Sc<sub>4</sub>CNS<sub>2</sub> (P2/m) by DFT (LDA) → density of states within about 0.4 eV of the Fermi energy 0.255 states/eV per atom
GdCu (Pm-3m), (110) surface, 12.2 Å film by HSEsol → density of states within about 0.2 eV of the Fermi energy 0.698 states/eV per atom, spin polarisation near the Fermi level 15.26 %, maximum atom-resolved spin moment 7.324 μB
scheelite-type hafnium germanate, point defect Co<sub>Ge</sub>, 1 in 8 by LDA+U → cell spin magnetic moment 5 μB, maximum atom-resolved spin moment 3.124 μB
4H hexagonal elemental silver (11-20), 7.2 Å film by hybrid DFT (HSE06) (remark: doubtful: it includes the strain energy of another functional's geometry) → E<sub>surf</sub> 0.9 J/m²; vs experimental value: Ag (Fm-3m): mean surface energy 1.14 J/m² (crystal-vapor)
RhAuSn<sub>2</sub> (P-3m1) by hybrid DFT (HSE06) → density of states within about 0.2 eV of the Fermi energy 0.356 states/eV per atom, mean magnitude of the group velocity on the Fermi surface 10.26 10⁵ m/s
Mg<sub>3</sub>Y<sub>3</sub>CuGe<sub>2</sub> (10-10) (P-62m), 18.6 Å film by DFT (PBEsol) → WF 3.1 eV
SrZn<sub>2</sub>InGa (I4mm), point defect Zn<sub>Sr</sub><sup>0</sup>, 25-atom cell, from the pure elements by r²SCAN+SOC (remark: doubtful: it includes the strain energy of another functional's geometry) → formation enthalpy 3.2 eV
TaTiNbMo<sub>5</sub> (Fmm2) by DFT (PBEsol) → density of states within about 0.4 eV of the Fermi energy 0.729 states/eV per atom, mixing energy relative to TaNb<sub>2</sub>Mo<sub>5</sub> and TaTi<sub>2</sub>Mo<sub>5</sub> in the I4/mmm structure -9.520 meV/atom
D024 TiPd<sub>3</sub> (P6<sub>3</sub>/mmc), point defect In<sub>Pd</sub> (site 2 of 2), 1 in 36 by DFT (PBEsol) → substitution energy 0.8 eV
ScAgAs<sub>2</sub>, (101) thin film, about 11 Å thick (on the ordered crystal's own axes) by DFT (PBEsol) → cell parameter a 3.847 angstrom, length of lattice vector b 10.44 angstrom, average nearest-neighbor distance 2.662 angstrom, separation of the outermost nuclei along the surface normal 9.549 angstrom
Hf<sub>2</sub>Pt<sub>2</sub>GaBi (110) (I-42d), 6.7 Å film by WC (remark: doubtful: it includes the strain energy of another functional's geometry) → E<sub>surf</sub> 1.8 J/m²
BaCa<sub>3</sub>Pd (I4mm), point defect Ni<sub>Pd</sub>, 1 in 5 by DFT (r2SCAN) → cell parameter a 5.786 angstrom, c lattice constant 11.83 angstrom, ⟨d⟩ from the doped site to its 6 NNs 2.847 angstrom, relative variation of the volume per atom -0.732 %
CaCu<sub>3</sub>Si<sub>3</sub>GeO<sub>12</sub> (R-3) by PBEsol+DMFT → largest persistent d-electron local moment in the paramagnet 0.865 μB, largest instantaneous d-shell magnetic moment 0.940 μB
MgNiO<sub>3</sub> (001) (Pnma), 7.3 Å film by DFT (r2SCAN) → ionization potential 6.3 eV
Zr<sub>3</sub>RhPd<sub>2</sub>Al<sub>3</sub> (P-62m) by r²SCAN+rVV10 → density of states within about 0.2 eV of the Fermi energy 0.573 states/eV per atom
Mg<sub>2</sub>Rh<sub>2</sub>Al (P4/mbm) by DFT (PBEsol) → ΔH<sub>f</sub> -0.6 eV/atom